r2SCAN on r2SCAN+rVV10 geometries predicts that a surface Mo atom (bonded to 2 O and 10 Mo, and to N of the adsorbate; 1.0 Å below the adsorbate-free surface's top heavy atom) beside reacted Hf(NEtMe)4 (split into C9H24HfN3 (on Mo and O) and C3H8N (on Mo)) on Mo(110) slab with a p(2×1) array of O adatoms in threefold-coordinated hollows (½ monolayer) (coverage 0.55 per nm²) (remark: other products may be lower) has a ground-state QTAIM charge of Mo of 0.83 e and a Bader atomic charge q(Mo) in the core-hole final state, hole charge counted of 0.36 e.